Relaxed structures from a DFT study of the reaction TiCl4* → TiCl3* + Cl* on Si-terminated C54-TiSi2(111) precovered with 8.8 CH3 per nm²

They can include metastable forms and reference structures, such as a clean host or a free molecule. Learned potentials proposed many of the starting structures, and made any amorphous part.

A slab (C12H36Si48Ti24), relaxed in rev-vdW-DF2 with the first 30 atoms held:
120
Lattice="11.8869 0 0 -3.2621 11.4608 0 0 0 27.5" pbc="T T F"
Si 0.07 2.651 6
Si 6.014 2.651 6
Si 2.945 6.471 6
Si 8.889 6.471 6
Si -0.123 10.292 6
Si 5.82 10.292 6
Si 3.042 1.896 6.934
Si 8.986 1.896 6.934
Si -0.026 5.716 6.934
Si 5.917 5.716 6.934
Si 2.849 9.536 6.934
Si 8.792 9.536 6.934
Ti 5.072 0.384 7.256
Ti 11.016 0.384 7.256
Ti 2.004 4.204 7.256
Ti 7.947 4.204 7.256
Ti -1.065 8.024 7.256
Ti 4.879 8.024 7.256
Ti -0.968 3.448 8.19
Ti 4.975 3.448 8.19
Ti 1.907 7.269 8.19
Ti 7.85 7.269 8.19
Ti -1.162 11.089 8.19
Ti 4.782 11.089 8.19
Si 1.062 1.936 8.512
Si 7.005 1.936 8.512
Si 3.937 5.757 8.512
Si 9.88 5.757 8.512
Si 0.868 9.577 8.512
Si 6.812 9.577 8.512
Si 0.896 5.02 9.447
Si 6.839 5.02 9.447
Si 3.995 1.212 9.457
Si 9.939 1.213 9.457
Si -2.121 8.828 9.488
Si 3.822 8.828 9.488
Si 2.912 3.451 9.707
Si 8.855 3.452 9.707
Si 2.718 11.074 9.696
Si 8.661 11.074 9.696
Si -0.136 7.277 9.774
Si 5.808 7.277 9.775
Si 2.77 6.421 10.429
Si 8.714 6.421 10.43
Si -0.054 2.726 10.544
Si 5.89 2.726 10.544
Si -0.195 10.371 10.696
Si 5.749 10.372 10.696
Ti 1.953 1.216 11.065
Ti 7.896 1.216 11.064
Ti -1.04 5.026 11.119
Ti 4.904 5.026 11.119
Ti 1.783 8.72 11.182
Ti 7.726 8.72 11.182
Ti 4.94 0.402 11.893
Ti 10.884 0.402 11.892
Ti 1.866 4.189 11.887
Ti 7.808 4.189 11.887
Ti -1.044 8.129 11.985
Ti 4.9 8.13 11.986
Si -2.287 10.378 12.011
Si 3.657 10.379 12.011
Si 3.913 2.737 12.339
Si 9.855 2.737 12.339
Si 2.959 6.534 12.675
Si 8.901 6.534 12.676
Si 0.551 6.248 12.937
Si 6.494 6.247 12.938
Si 0.374 2.388 13.045
Si 6.317 2.388 13.044
Si 0.828 9.519 13.634
Si 6.771 9.52 13.634
H 2.81 0.292 13.935
H 8.754 0.292 13.937
H 4.557 0.693 13.938
H 10.5 0.694 13.939
H -1.665 8.262 13.919
H 4.277 8.266 13.918
C 3.359 3.48 14.067
C 9.303 3.48 14.067
H 2.426 4.093 14.074
H 8.37 4.093 14.073
C 0.545 11.36 14.171
C 6.488 11.36 14.172
C -0.872 8.913 14.373
C 5.072 8.913 14.373
H 4.148 4.131 14.467
H 10.091 4.13 14.467
H -1.403 9.807 14.716
H 4.543 9.807 14.72
H 3.164 2.646 14.759
H 9.107 2.646 14.759
C 0.344 5.982 14.845
C 6.287 5.98 14.847
C 0.449 2.105 14.967
C 6.39 2.106 14.967
H 2.492 8.112 15.036
H 8.434 8.111 15.035
H 0.672 4.966 15.109
H 6.615 4.965 15.109
H -0.719 6.071 15.122
H 5.224 6.07 15.124
C 1.96 9.067 15.111
C 7.903 9.067 15.111
H 0.902 1.121 15.172
H 6.84 1.12 15.173
H 2.698 9.87 15.24
H 8.642 9.868 15.241
H -0.581 8.33 15.258
H 5.362 8.326 15.256
H 0.64 11.297 15.269
H 6.585 11.297 15.27
H -0.558 2.111 15.409
H 5.383 2.116 15.409
H 1.047 2.87 15.481
H 6.991 2.869 15.481
H 0.922 6.685 15.459
H 6.865 6.684 15.459
H 1.338 9.051 16.021
H 7.281 9.05 16.02
